Calculated properties

TM gives RuPtCu2Al2 (Fmm2) a DOS near E_F (about ±0.2 eV) of 0.519 states/eV per atom. PBEsol predicts that Zn2SSe (P3m1) has a harmonic average of the effective mass of holes over crystal directions of 0.318 m_e, a G_VRH of 30.61 GPa, an E_VRH of 80.25 GPa, a C11 of 113.6 GPa and a C12 of 53.32 GPa. PET-OMat-S (machine-learned potential) predicts that BaMoSe3 (P63/mmc, no. 194) (remark: without LO-TO splitting) has an ω_max(Γ) of 215 cm-1. GFN1-xTB (tight binding) predicts that MgMo5Se8 (F-43m, no. 216) has an average volume per atom of 22.6 A^3/atom. r2SCAN predicts that Pt4Cu3Al (I4/mmm) (-2% biaxial strain in the (001) plane) has an a-axis lattice constant of 3.904 Å, a cell length c of 14.19 Å, a mass per unit volume of 15.33 g/cm³, a mean NN distance of 2.626 Å, a shortest Cu–neighbor distance in the first coordination shell of 2.620 Å and a maximum first-shell bond length around copper of 2.760 Å. r2SCAN gives Ag3PS4 (Pmn21, no. 31) a harmonic average of the effective mass of holes over crystal directions of 0.971 m_e. HSEsol gives CaMgO2 (Pmmn, no. 59) a CBM effective mass of 0.37 m_e. HSEsol gives SrW2S6 (C2/m, no. 12) a strong-absorption edge at α = 10 × 10⁴ cm⁻¹ of 1.548 eV, an optical reflectance for 589 nm light of 29.83 %, a real refractive index (589 nm) of 2.970, an extinction coefficient at 589 nm of 1.082, a real refractive index (193 nm) of 2.246 and an extinction coefficient at 193 nm of 1.486. PBEsol gives Co6Ni2AgAl6 (Fmmm, no. 69) a formation enthalpy of -0.34 eV atom⁻¹. PBEsol predicts that Fe3Pd5 (P4/mmm, no. 123) (uniaxial strain ∥ [100]: -2.4%) has a cell length c of 15.08 Å, a mass per unit volume of 10.83 g/cm³, a mean NN distance of 2.615 Å, a shortest Fe–neighbor distance in the first coordination shell of 2.610 Å, a maximum first-shell bond length around iron of 2.699 Å and a mean lateral strain ε_lat of 0.691 %. EV93 gives Nb7Ni6 mu phase (uniaxial strain ∥ [1-100]: +2%) a DOS near E_F (about ±0.4 eV) of 1.070 states/eV per atom. HSE06 predicts that In2Si2O7 (C2/m, no. 12) (-1.5% (010) biaxial strain) has a maximum first-shell bond length around silicon of 1.632 Å and a strain perpendicular to the (010) plane of 1.626 %. PBEsol gives Bi3Sb2Se (Immm, no. 71) a lowest q = 0 optical phonon frequency ν_opt (minus sign if imaginary) of -34.02 cm-1. r2SCAN+rVV10 gives VSn2S3Te2Se (Cm, no. 8) (in the unit cell of TaSn2S3Te2Se) a magnetic moment per atom of 0.11 Bohr magnetons per atom. PBEsol+DMFT gives CaMnSb2 (P4/nmm, no. 129) a max. long-lived d moment (PM state) of 4.660 μB and a largest instantaneous d-shell magnetic moment of 4.699 μB. rev-vdW-DF2 predicts that In2GeCl6 (P-3m1) has a formation enthalpy of -0.97 eV atom⁻¹. SevenNet-l3i5 (machine-learned potential) gives NaLaSi2O6 (P4/mmm) a lowest q = 0 optical phonon frequency ν_opt (minus sign if imaginary) of -161.6 cm-1. PET-OMat-S (machine-learned potential) gives Mn2Ir (C2/m) an average volume per atom of 11.9 A^3/atom. r2SCAN+rVV10 gives WSnSSe2Te (P3m1, no. 156) an average volume per atom of 23.7 A^3/atom. HSE06 gives SrO2 (I4/mmm, no. 139) (at p = 12 GPa) an a-axis lattice constant of 3.434 Å, a cell length c of 6.392 Å, a mass per unit volume of 5.269 g/cm³, a mean NN distance of 1.794 Å, a shortest O–neighbor distance in the first coordination shell of 1.458 Å and a maximum first-shell bond length around oxygen of 1.458 Å. Experimentally, SrO2 (CaC2 type, I4/mmm) at ambient pressure has a = 5.03 Å (larger face-centred tetragonal cell). Experimentally, SrO2 (tetragonal, I4/mmm) at ambient pressure has a density of 4.7 g/cm³. r2SCAN+D3(BJ) gives Cu2Te (Cmcm) (-2% biaxial strain in the (010) plane) a maximum first-shell bond length around tellurium of 2.544 Å and a strain perpendicular to the (010) plane of 2.313 %. BEEF-vdW predicts that Mo4Ag3O12 (Im-3, no. 204) has a DOS near E_F (about ±0.4 eV) of 0.227 states/eV per atom. OFR2 gives Pt2NiZn (I4/mmm) (spins ferromagnetic) (remark: doubtful: the average over energy may be far from the value at the Fermi level itself, and can even change the other way) a DOS near E_F (about ±0.4 eV) of 0.783 states/eV per atom. HSE06 gives PrAgAl3 (I4mm) (-0.75% biaxial strain in the (100) plane) a DOS near E_F (about ±0.2 eV) of 0.224 states/eV per atom, a spin polarization P close to the Fermi level of -3.29 %, a highest spin moment of any atom of 2.032 μB, an E(ε) − E(0) of 0.034 meV atom⁻¹ and a mean biaxial stress (tension positive) of -1.109 GPa.